Simulation summary

We ran r2SCAN on Si in place of Ti in a stack of (010) monoclinic HfO$_2$ between (001) TiN electrodes (in the electrode's outer plane at interface 1, at a site bonded to 5 N + 1 O, 9.4×10¹³ per cm²) (remark: one site in one model; not checked against measurements) and found that its formation energy E$_f$ with E$_F$ set by the electrode (Si and hcp Ti references) is 3.63 eV.